DFT results

When Li₄V₃OF₁₁ (P1) is calculated with r2SCAN+U, the formation energy is -3.12 eV/atom.